DFT results

compound & case & method & remark & result \\
\hline
non-crystalline SiO$_{2}$ with 4.1 surface OH groups per square nanometer & reaction O-[C4H12NSi]* + Ru(EtCp)(dmpd) → O-Ru(EtCp)* + [C4H12NSi]dmpd (Ru(EtCp)(dmpd) = (2,4-dimethylpentadienyl)(ethylcyclopentadienyl)ruthenium) at a full inhibitor layer of bis(dimethylamino)dimethylsilane (bound by SiMe2(NMe2)2 + H* → SiC4H12N* + C2H7N; 2.1 per nm²), less one molecule per cell,, 1.45 nm² periodic slab, gas held at 10 Pa & transition-state theory on HSE06-D3(BJ)//r2SCAN+rVV10 & not checked against measurements; from a constrained structure, not a true saddle; one patch of a glass that a learned potential made; the reference layer relaxed to a lower form; the slab has a lower form; with estimated vibrations & log10 of the rate constant of the reaction from the adsorbed state in s⁻¹ (250 °C) -24.3 \\
amorphous Si$_{3}$N$_{4}$, surface groups: 4.3 NH$_{2}$/nm² + 4.3 NH/nm² & reaction Ru(PhEt)(Et-chd) → Ru(PhEt)* + Et-chd (Ru(PhEt)(Et-chd) = (1-ethyl-1,4-cyclohexadiene)(ethylbenzene)ruthenium) at a full inhibitor layer of acetic acid (bound by AcOH + NH2* → C2H3O2* + NH3; 4.3 per nm²), 1.16 nm² periodic slab, gas held at 10 Pa & transition-state theory on ωB97M-V//r2SCAN+rVV10 & not checked against measurements; crowded by its periodic images; from a constrained structure, not a true saddle; its edge-sharing tetrahedra may be unusually reactive; one patch of a glass that a learned potential made; the products lie above the transition state; the slab has a lower form; with estimated vibrations & log10 of the rate constant of the reaction from the adsorbed state in s⁻¹ (250 °C) -9.9 \\
hydroxylated ($\bar{1}$11) surface of monoclinic HfO$_{2}$ with terminal and bridging OH coverages of 2.3 and 2.3 nm⁻², respectively & reaction aniline → NHPh* + H* (by N-H scission), 1.31 nm² periodic slab, gas held at 10 Pa & transition-state theory on HSE06-D3(BJ)//r2SCAN+rVV10 & r2SCAN+rVV10 missed its lab check on sticking probabilities; the adsorbed and transition states count from slightly different forms of the surface; the reference surface relaxed to a lower form; the surface rearranged as it relaxed; with estimated vibrations & log10 of the rate constant of the reaction from the adsorbed state in s⁻¹ (250 °C) 5.5 \\
clean W(110) & reaction Mo(NtBu)2(NMe2)2 → Mo(NtBu)2(NMe2)* + NMe2* (Mo(NtBu)2(NMe2)2 = bis(tert-butylimido)bis(dimethylamido)molybdenum) at a full inhibitor layer of pyridine (bound by pyridine → C5H4N* + ½ H2; 4.7 per nm²), less one molecule per cell,, 1.48 nm² periodic slab, gas held at 10 Pa & transition-state theory on rev-vdW-DF2//r2SCAN+rVV10 & not checked against measurements; from a constrained structure, not a true saddle; with estimated vibrations & log10 of the rate constant of the reaction from the adsorbed state in s⁻¹ (250 °C) -20.4 \\
amorphous Al2O3 with 7.2 OH per nm² & reaction O-[C4H12NSi]* + MoO2Br2 → O-MoOBr2(O[C4H12NSi])* at a full inhibitor layer of bis(dimethylamino)dimethylsilane (bound by SiMe2(NMe2)2 + H* → SiC4H12N* + C2H7N; 1.8 per nm²), less one molecule per cell,, 1.11 nm² cell, gas at 10 Pa & transition-state theory on rev-vdW-DF2//r2SCAN+rVV10 & not checked against measurements; an unconfirmed saddle; one patch of a glass that a learned potential made; other bonds change too; the slab has a lower form; with estimated vibrations & log10 of the rate constant of the reaction from the adsorbed state in s⁻¹ (400 °C) 2.8 \\
bare Ru(0001) & reaction [C5HF6O2]* + Ru(EtCp)2 → EtCp* + [C5HF6O2]Ru(EtCp)* (Ru(EtCp)2 = bis(ethylcyclopentadienyl)ruthenium) at a full inhibitor layer of hexafluoroacetylacetone (enol) (bound by Hhfac → C5HO2F6* + ½ H2; 2.5 per nm²), 1.57 nm² cell, gas at 10 Pa & transition-state theory on rev-vdW-DF2//r2SCAN+rVV10 & not checked against measurements; from a constrained structure, not a true saddle; its electronic state is in doubt; with estimated vibrations & log10 of the rate constant of the reaction from the adsorbed state in s⁻¹ (250 °C) -46.7 \\
clean Cu(111) & reaction AlMe2(OiPr) → AlMe(OiPr)* + Me* (AlMe2(OiPr) = isopropoxodimethylaluminium) at a full inhibitor layer of butanethiol (bound by BuSH → C4H9S* + ½ H2; 6.1 per nm²), less one molecule per cell,, 1.48 nm² periodic slab, gas held at 10 Pa & transition-state theory on rev-vdW-DF2//r2SCAN+rVV10 & not checked against measurements; with estimated vibrations & log10 of the rate constant of the reaction from the adsorbed state in s⁻¹ (250 °C) -0.7 \\